According to r²SCAN, tetragonal YPdPt4Al2 (I4/mmm, no. 139) (remark: metallic, and in good metals electrons carry most of the heat) has a bulk over shear modulus of 2.38, a longitudinal sound speed of 4.57 km/s, a transverse sound speed of 2.37 km/s, a mean sound speed of 2.65 km/s, a Debye temperature of 315 K and a minimum lattice thermal conductivity of 0.82 W/(m K).